Calculated properties

lattice diffusion of Ag in fcc Cu by r²SCAN (remark: this method missed its lab check) => energy of substitutional Ag relative to the lowest-energy Ag configuration there 0.00 eV, energy of the Ag_Cu–v_Cu pair above the most favourable Ag configuration there 1.00 eV